## Mn2ScYCSi2 [Cm], (010) face, slab thickness = 3.7 Å
r2SCAN results
E_surf: 1.86 J m-2

## SnGe4S3Te2 [R3m], (11-20) face, slab thickness = 4.0 Å
r2SCAN results
remark: doubtful: it includes the strain energy of another functional's geometry
E_surf: 0.10 J m-2

## RuSrPF [P4/nmm], (100) face, slab thickness = 4.0 Å
HISS results
remark: doubtful: it includes the strain energy of another functional's geometry
E_surf: 1.26 J m-2

## Al2MgBa2As4 [C2/m], (010) face, slab thickness = 4.0 Å
LDA results
remark: doubtful: it includes the strain energy of another functional's geometry
E_surf: 0.68 J m-2

## Al2EuGe2 [P-3m1], (11-20) face, slab thickness = 4.2 Å
PET-OMat-S (machine-learned potential) results
E_surf: 0.74 J m-2

## Si3C2Ge [Pmn21], (110) surface, 8.9 Å film
r2SCAN results
E_surf: 1.77 J m-2

## MnAgSe2 [P-3m1], (10-10) face, slab thickness = 13.0 Å
PBEsol results
E_surf: 0.47 J m-2

## Sn2InNi8 [Immm], (001) face, slab thickness = 10.9 Å
r2SCAN results
E_surf: 1.96 J m-2

## BiSnSe3 [P21/m], (010) face, slab thickness = 4.0 Å
PBEsol results
E_surf: 0.32 J m-2

## Y5CN4 [R-3m], (11-20) face, slab thickness = 3.4 Å
PBEsol results
E_surf: 1.72 J m-2

## KLi2As [Pmmn], (100) surface, 8.9 Å film
r2SCAN results
E_surf: 0.60 J m-2

## RuTiSi [Pnma], (010) face, slab thickness = 5.9 Å
PBEsol results
E_surf: 2.68 J m-2